Simulation summary

crystal	symmetry	system	theory	remark	result
PtS2O8	C2/m	neutral Cu interstitial, 33-atom cell	r2SCAN+D3(BJ)	-	M_tot per cell 1 μB; maximum site-projected spin moment 0.578 μB
GaRbF₃	#2	-	HSEsol	doubtful	hole effective mass (harmonic mean over directions) 4.755 m0
PtB	#166	-	HSEsol	-	density of states within about 0.4 eV of the Fermi energy 0.145 states/eV per atom
Cd₂GeSiP₄	#82	substitutional Sn impurity at the P site (SnP), sublattice concentration 1/20	r2SCAN meta-GGA	-	calculated largest spacing between adjacent energy levels near the Fermi level 0.678 eV; calculated electronic gap between occupied and empty levels 0.288 eV
GdP₅	#11	(001)-oriented surface, 5.2 Å thick film	PBEsol+SOC	doubtful: the cells may differ in a second way, such as a distortion that only some of them made, so their differences needn't come from the stated change	net magnetization 1.09 Bohr magnetons per atom
FeSrO₆I	#149	substitutional Te impurity at the I site (TeI), sublattice concentration 1/6	HISS	not the ground state; doubtful: the run may have ended in a false, metastable or unconverged electronic or spin state	calculated largest spacing between adjacent energy levels near the Fermi level 3.190 eV; calculated electronic gap between occupied and empty levels 0.000 eV
NiFeSe₄	#12	-	PBEsol+DMFT	-	largest local d moment surviving at long times in the paramagnet 1.186 μB; maximum instantaneous local moment of a d shell 1.972 μB; mass enhancement factor 2.079
BiGaZr₆	#200	substitutional Sc impurity at the Zr site (ScZr), sublattice concentration 1/24	BEEF-vdW	-	density of states within about 0.4 eV of the Fermi energy 1.229 states/eV per atom